Calculated properties

reaction Ti(N(CH3)2)2Cl2* → Ti(CH3NCH2)(N(CH3)2)Cl2* + H* on Al-terminated γ-TiAl(110) precovered with 3.7 N(CH3)2 per nm², slab area 1.37 × 10⁻¹⁴ cm² per cell
functional: r2SCAN+rVV10//rev-vdW-DF2
remark: the same calculation in rev-vdW-DF2 missed its lab check on clean surfaces' barriers; the energy of spin polarization is rev-vdW-DF2's; the program warned about an electronic state; no saddle was found on the path; the slab's lower magnetic state isn't used
activation energy along the proposed path, from the adsorbed reactant: 1.90 eV
apparent barrier along the proposed path, referenced to the gas-phase reactant: 1.26 eV

the reaction Rh(acac)(cod)* → Rh(cod)* + acac* on Rh(211) precovered with 5.6 Al per nm², 1.78 nm² cell, acac: acetylacetonate, cod: 1,5-cyclooctadiene
functional: optB88-vdW//rev-vdW-DF2
remark: the same calculation in rev-vdW-DF2 missed its lab check on clean surfaces' barriers; it may split as it lands; no saddle was found on the path
activation energy along the proposed path, from the adsorbed reactant: 0.01 eV

MoBr* dissociation into Mo* and Br* on the Si-terminated (10-11) surface of hexagonal MoSi$_2$
functional: optB88-vdW//rev-vdW-DF2
remark: the same calculation in rev-vdW-DF2 missed its lab check; no saddle, and the path may rise further
activation energy along the proposed path, from the adsorbed reactant: 0.72 eV

elementary step *Hf(NH)F₃ → *Hf(HF)NF₂ on the Hf/N-terminated (100) surface of HfN
functional: optB88-vdW//rev-vdW-DF2
remark: the same calculation in rev-vdW-DF2 missed its lab check; probably too high; no saddle, and the path may rise further
activation energy along the proposed path, from the adsorbed reactant: 3.06 eV

reaction Al(hfac)(CH3)2* → Al(CH3)2* + hfac* on Al/Cu-terminated θ-CuAl2(101), hfac: hexafluoroacetylacetonate
functional: r2SCAN+rVV10//rev-vdW-DF2
remark: the same calculation in rev-vdW-DF2 missed its lab check; no saddle, and the path may rise further
activation energy along the proposed path, from the adsorbed reactant: 0.87 eV
apparent barrier along the proposed path, referenced to the gas-phase reactant: -1.15 eV

the reaction MoOF4* → MoF4* + O* on Mo(110) precovered with 10.7 F per nm², 1.12 nm² cell
functional: RPBE//rev-vdW-DF2
remark: the layer rearranges into a higher form than its reference, and a lower one may exist; an adsorbed state may be short-lived; the layer has a lower arrangement that the search missed; the barrier may be far too high, as the top wasn't joined to the reactant; no saddle, as the path falls straight to the products
activation energy along the proposed path, from the adsorbed reactant: 0.52 eV

reaction Al(C2H5)(Cp)* → Al(Cp)* + C2H5* on Al-terminated D023-ZrAl3(110)
functional: rev-vdW-DF2
remark: this method missed its lab check; no saddle, as the path falls straight to the products; the top lies below the separated reactants or products
activation energy along the proposed path, from the adsorbed reactant: -0.03 eV

reaction AlH3(N(CH3)3)* → AlH3* + N(CH3)3* on Al-terminated RuAl(100) precovered with 5.6 Cl per nm², slab area 1.07 × 10⁻¹⁴ cm² per cell
functional: rev-vdW-DF2
remark: this method missed its lab check on clean surfaces' barriers; the search may have missed a lower arrangement of the layer; no saddle, and the path may rise further
activation energy along the proposed path, from the adsorbed reactant: 1.33 eV
apparent barrier along the proposed path, referenced to the gas-phase reactant: -1.84 eV

the reaction BH3* → BH2* + H* on Ir(211) precovered with 3.7 B per nm², 1.09 nm² cell
functional: optB88-vdW//rev-vdW-DF2
remark: the same calculation in rev-vdW-DF2 missed its lab check on clean surfaces' barriers; a bond is so stretched that an adsorbate may be little more than its pieces; an adsorbed state may be short-lived; no saddle was found on the path; the top lies below the separated reactants or products
activation energy along the proposed path, from the adsorbed reactant: 0.10 eV